Simulation summary

We ran r²SCAN+rVV10//rev-vdW-DF2 on MoO(NH2)Cl2* dissociation to MoO(NH)Cl2* and H* on the Mo/N termination of β-Mo2N(001) (remark: this method puts whole depositions too far uphill) and found that its reaction energy (each species adsorbed separately) is 0.19 eV.
We ran DFT-r2SCAN on an O atom (bonded to 3 In; 3.50 Å from the defect) at an O vacancy (charge +2; the missing O was bonded to 2 In and 1 Zn; nearest metals In at 1.9 Å, Zn at 2.0 Å, In at 2.2 Å, In at 3.0 Å and In at 3.2 Å) in amorphous indium zinc oxide with an atomic In:Zn ratio of 5:1 (remark: not checked against measurements; a learned potential made the glass; the structure isn't a minimum in HSE06; without the cell's charged background, about 0.2 eV higher per unit of positive charge; with the core hole its sign may differ) and found that its initial-state O 1s binding-energy shift (relative to its element's mean in the defect-free film) is -0.08 eV and its initial-state O 1s binding-energy shift (relative to the same atom without the defect) is -0.02 eV.
When hexafluoroacetylacetone (enol) adsorbed on bare rutile TiO2(110) (undissociated, 0.87 molecules/nm²) is calculated with r²SCAN+rVV10 (remark: not checked against measurements; depends on the slab's thickness; at best metastable, as a reacted form is lower in r2SCAN+rVV10), the adsorption energy (negative if bound) is -1.78 eV.
When HfO2 (Pca2₁) ((001)-oriented layer strained biaxially by -3%, whole-crystal polarization flip by way of the tetragonal polymorph) is calculated with DFT (LDA) (remark: not checked against measurements), the switching barrier is 81.2 meV per formula unit and the spontaneous polarization (half the charge switched along c) is 65.1 μC/cm².
When an O atom (neighbours Ga at 1.82 Å (which has 4 O), Ga at 1.85 Å (4 O), Zn at 2.05 Å (5 O)) in amorphous Ga-Zn oxide (Ga:Zn = 5:1) (defect-free, quenched sample 2) is calculated with LAK ΔSCF on r²SCAN geometries (remark: not checked against measurements; a learned potential made the glass), the core-level O 1s binding-energy shift (relative to its element's mean in the defect-free film) is -0.07 eV.
We ran r²SCAN ΔSCF on r²SCAN+rVV10 geometries on an N atom (in a molecule with no bond to the surface; bonded to 2 C and Sn; accepting an H bond from O; one of 3 alike) of intact adsorbed Sn(NMe2)4 on low-cristobalite SiO2 (101) facet terminated by single silanols at 4.9/nm² (coverage = 0.61/nm2) (remark: not checked against measurements) and found that its core-level N 1s binding-energy shift (relative to N bonded to 2 C and Sn in gaseous Sn(NMe2)4) is 1.18 eV, its initial-state part of the N 1s shift (relative to N bonded to 2 C and Sn in gaseous Sn(NMe2)4) is 1.92 eV and its final-state (screening) part of the N 1s shift (relative to N bonded to 2 C and Sn in gaseous Sn(NMe2)4) is -0.74 eV.
We ran DFT-r2SCAN on CaF2 [Fm-3m] (fluorite-type structure, in tension along [100], other stresses relaxed) (remark: past the first instability in r2SCAN) and found that its volume change (at 27.5% tensile strain) is 20.6 %, its volume change (at 30% tensile strain) is 23.3 %, its volume change (at 32.5% tensile strain) is 26.3 %, its volume change (at 35% tensile strain) is 29.5 %, its volume change (at 37.5% tensile strain) is 32.7 % and its volume change (at 40% tensile strain) is 35.9 %.
We ran RPBE//r²SCAN+rVV10 on the etch step *CoCl + *Cl → CoCl2(g) (the Co is an adatom, and takes Cl from the terrace) on Co(0001) with 7.1 Cl per nm² on its terrace (0.84 nm² cell) (remark: not checked against measurements; the open-shell product is less sure) and found that its overall barrier (largest rise from any state to a later one, desorption included) is 0.70 eV.
When an In atom (bonded to 3 As at 2.55 to 2.56 Å; 4.2 Å from the defect's centre; 5.7 Å into the In0.5Ga0.5As from the interface) at O on As's site with added H (charge +2; 3.0 Å into the In0.5Ga0.5As from the interface) in a stack of Al2O3 on As-terminated In0.5Ga0.5As(001) is calculated with r²SCAN ΔSCF on HSE06 geometries (remark: atoms' shifts narrowly missed their lab check; one small model of the interface; the alloy is an ordered stand-in), the core-level In 3d binding-energy shift (relative to the mean line inside the In0.5Ga0.5As without the defect) is 0.82 eV.
We ran CCSD(T)//ωB97X-D3(BJ) on dissociative ionization of gas-phase SiHFCl2 by electron impact to give SiFCl2⁺ + H + 2e⁻ (remark: not checked against measurements) and found that its thermochemical threshold energy at 0 K is 12.17 eV.
We ran DD-PBE0 on HSE06 geometries on an interstitial oxygen atom in 4H-silicon carbide [#186] (4H polytype, charge -1, spin 1/2, about Cs symmetry, nucleus: C with 4 Si at 1.82 to 1.88 Å, 1.88 Å from the atom with the most spin) (remark: this charge is never the stable one; probably depends on the cell's size; rough, as it's sensitive to the k-mesh) and found that its isotropic ¹³C hyperfine coupling a is 24.5 MHz and its axial ¹³C hyperfine coupling b (A∥ = a + 2b) is 1.80 MHz.
When CO adsorption on OH- and H-covered Si(100)-2×1, one OH and one H per dimer, all OH on the same side of the row (undissociated, 0.85 molecules/nm²) is calculated with r²SCAN+rVV10 (remark: not checked against measurements; at best metastable, as a reacted form is lower in r2SCAN+rVV10), the adsorption energy (negative if bound) is -0.21 eV.
When hydrogen–vacancy complex (one H in V_O) in amorphous InGaZnO4 quenched at a rate of 3 K ps⁻¹ (site average) is calculated with DFT-HSE06 (remark: a learned potential made the glass; not checked against measurements), the reaction energy per H of filling the vacancy from H2 gas (negative if favourable) (charge 0 when empty and +1 when filled, Fermi level at the conduction band minimum) is -0.35 eV and the reaction energy per H of filling the vacancy from H2 gas (negative if favourable) (charge +2 when empty and +1 when filled, Fermi level at the conduction band minimum) is -0.68 eV.
When an ordered monolayer of the alcohol C12H26O (R-OH → RO* + ½ H2, R = dodecyl) on unmodified copper (111) (coverage 5.21 molecules nm⁻², 2 per surface cell) is calculated with BEEF-vdW on rev-vdW-DF2 geometries (remark: not checked against measurements), the reaction energy per molecule (from the uncoated surface and the gas, negative if favourable) is -0.56 eV and the work function of the uncoated surface is 4.99 eV.
When V_O defect in the interface region of Al2O3 on GaN(0001) (0.8 Å into the amorphous Al2O3 from interface 1, the Ga face, (0001), of GaN against Al2O3, total charge +2, reaction: H in the O vacancy + H on a nearby anion → the vacancy + H2) is calculated with r²SCAN + transition-state theory with a kT/h prefactor (remark: one path at one site in one model; not checked against measurements), the log10 of the zero-point-corrected forward rate per second (at 125 °C) is -4.8, the log10 of the zero-point-corrected forward rate per second (at 400 °C) is 2.7, the log10 of the zero-point-corrected reverse rate per second (at 125 °C) is 7.6 and the log10 of the zero-point-corrected reverse rate per second (at 400 °C) is 10.0.
When an adlayer of cod on Ru(0001) (1.59 nm² cell, cod: 1,5-cyclooctadiene) is calculated with rev-vdW-DF2 (remark: not checked against measurements), the mean adsorption energy per adsorbate (negative if bound) (0.6 per nm²) is -2.42 eV, the mean adsorption energy per adsorbate (negative if bound) (1.3 per nm²) is -2.27 eV, the mean adsorption energy per adsorbate (negative if bound) (1.9 per nm²) is -2.17 eV and the mean adsorption energy per adsorbate (negative if bound) (3.1 per nm²) is -1.67 eV.
We ran optB88-vdW//rev-vdW-DF2 on *SiH3F → *SiH3 + *F on NiSi2(111) (Si-terminated) (remark: not checked against measurements) and found that its reaction energy (each species adsorbed separately) is -0.82 eV.
When V_O near the a-ZrO2/a-Al2O3 interface (interface 2, depth 5.2 Å into a-Al2O3, 3 aluminum neighbors) is calculated with HISS (remark: one site in one model; a metastable level in HSE06; a lower structure may be missing; the same calculation in HSE06 missed its lab check), the transition level above valence band of amorphous ZrO2 (+2/+1) is 4.68 eV.
When In on Si's site near the interface of HfO2/SiO2 on Si0.75Ge0.25(001) strained to Si (3.0 Å from interface 1 into the Si0.75Ge0.25, whose upper (001) face abuts SiO2) is calculated with DFT-HSE06 (remark: one site in one model; shallow levels aren't counted), the stable charge with the Fermi level at the VBM of Si0.75Ge0.25 is 0.00 e and the stable charge with the Fermi level at the CBM of Si0.75Ge0.25 is -1 e.
When the gas-phase dissociative ionization e⁻ + Al(C5Me5)Me → AlMe⁺ + C5Me5 + 2 e⁻ is calculated with PBE0-D3(BJ)//ωB97X-D3(BJ) (remark: not checked against measurements), the thermochemical threshold energy at 0 K is 9.62 eV.
When the reaction AsH3(g) → AsH2* + H* (dissociative adsorption; AsH2 goes to the Si atom and H to the Ge atom) at two bonded surface atoms (bare Si and bare Ge) on otherwise H-covered Si(110) (1.25 nm² cell) is calculated with transition-state theory on rev-vdW-DF2//r²SCAN+rVV10 (remark: r2SCAN+rVV10 missed its lab check on barriers), the log10 of the rate of crossing the barrier in s⁻¹ (from the gas at 1 Torr, per free site, 400 °C) is 2.8, the log10 of the rate of crossing the barrier in s⁻¹ (from the gas at 1 Torr, per free site, 600 °C) is 2.7, the log10 of the rate of crossing the barrier in s⁻¹ (from the gas at 1 Torr, per free site, 800 °C) is 2.7, the log10 of the rate of crossing the barrier in s⁻¹ (from the gas at 1 Torr, per free site, 1000 °C) is 2.8, the log10 of the rate constant of crossing the barrier in s⁻¹ (from the adsorbed state, 400 °C) is 9.1 and the log10 of the rate constant of crossing the barrier in s⁻¹ (from the adsorbed state, 600 °C) is 9.9.
When wurtzite GaN with Gd on 8.33% of the cation sites ((0001) film at -2% biaxial strain, one quasi-random Ga44Gd4N48 cell, uniform polarization reversal through the layered hexagonal structure) is calculated with HSE06 on r²SCAN+rVV10 geometries (remark: 4f levels left out), the calculated band gap (at the transition state) is 2.9 eV.
We ran DD-RSH-CAM on a titanium-on-zirconium substitution in ordered Hf0.5Zr0.5O2 [#4] (alloy with an ordered atomic arrangement) (remark: less sure for a partly filled d or f shell; this method missed its lab check) and found that its transition level above valence band (0/-1) is 4.11 eV, its transition level below conduction band (0/-1) is 2.63 eV, its transition level above valence band (-1/-2) is 5.78 eV and its transition level below conduction band (-1/-2) is 0.96 eV.
We ran scalar-relativistic MP2 on an isolated system of one neutral manganese atom and one neutral cobalt atom (lowest-energy state found, zero impact parameter, as a function of c.m. collision energy) (remark: not checked against measurements) and found that its distance of closest approach (at 100 eV) is 0.899 Å, its distance of closest approach (at 300 eV) is 0.703 Å, its distance of closest approach (at 1000 eV) is 0.515 Å and its distance of closest approach (at 3000 eV) is 0.3599 Å.